Computed values

Q: What does HSE06 on r2SCAN geometries give for an In atom (with a share of the trapped electrons; neighbours O at 2.14, 2.16 and 2.19 Å; nearest metal Zn at 2.57 Å; 2.28 Å from the defect) at an O vacancy (charge 0; the missing O was bonded to 1 In, 1 Ga and 2 Zn; nearest metals Zn at 2.1 Å, Ga at 2.2 Å, In at 2.3 Å, Zn at 2.4 Å and Zn at 3.0 Å) in low-density non-crystalline InGaZnO4 (mass density 4.75 g/cm³) (remark: such values missed their lab check, which had only other elements; a learned potential made the glass)?
A: The C_Q(¹¹⁵In) is -342 MHz and the EFG asymmetry parameter η is 0.71.

Task: estimate the DFT (PBEsol) result for a nickel interstitial in β-gallia [C2/m, monoclinic] (in the lowest-energy configuration along its migration path) (remark: a rival form or path lies close; not checked against measurements).
Answer: relaxation volume in charge state +1 with the Fermi level at the valence band maximum 10.6 Å3 and relaxation volume for q = +1, EF at the CBM 17.9 Å3